[DFT-PBEsol] Sc2AlN3 [Immm], at 4 gigapascals: longest center-to-vertex distance in the N coordination polyhedron = 2.217 angstrom, ΔV/V0 = -1.725 %